Computed values

crystal	system	theory	remark	binding energy (positive if bound) relative to interstitial H 6.0 Å into the amorphous InGaZnO$_4$, Fermi level at the VBM of amorphous InGaZnO$_4$ [eV]	H binding energy relative to interstitial H 6.0 Å into a-InGaZnO$_4$, positive if bound, E$_F$ at midgap of a-InGaZnO$_4$ [eV]	E$_b$ (positive if bound) vs. interstitial H 6.0 Å into amorphous InGaZnO$_4$, E$_F$ at the conduction band minimum of amorphous InGaZnO$_4$ [eV]
O-site C with added H close to the a-SiO$_2$/a-InGaZnO$_4$ interface	within non-crystalline InGaZnO$_4$, 6.7 Å from interface no. 2	HSE06	one site in one model; includes a wider rearrangement of the stack; an unsure charge correction; its depth differs with its charge; the passivant doesn't stay bonded at the defect; a nearby site is lower; a lower state of another sort isn't counted; not checked against measurements	-0.23	-0.23	-0.23